With HSE, we obtain for orthorhombic Be₂ZnH₆ (space group Ibam) a theoretical band gap of 5.95 eV. With HSE06+D3, we obtain for rhombohedral ScSiTe₃ (space group R3̄) a theoretical band gap of 1.11 eV. With HSE, we obtain for tetragonal KSr₂Hf₂TiON₅ (space group P4/nmm) a theoretical band gap of 1.95 eV. Calculations on La3BiMgO4 (space group I4mm) with HSE yield a theoretical band gap of 0.82 eV. With r²SCAN, we obtain for Fe10Pd17Al3 (space group Cmm2) a theoretical band gap of 0.00 eV. With DD-RSH-CAM with spin-orbit coupling, we obtain for orthorhombic CdBe₄Te₅ (space group Imm2) a theoretical band gap of 2.40 eV. Calculations on NaSrSbSe3 (space group P1) with HSE yield a theoretical band gap of 2.21 eV. Calculations on monoclinic Tl₂Ti₄O₉ (space group C2/m) with HSE yield a theoretical band gap of 3.82 eV.